Simulation summary

Formula & Case & Method & Valence band maximum below the vacuum level [eV] \\
\hline
BN & sheet, +2.4% biaxial strain in its plane & DFT (PBE) & 5.90 \\
SnSe$_2$ & ultrathin sheet & optB88-vdW & 6.24 \\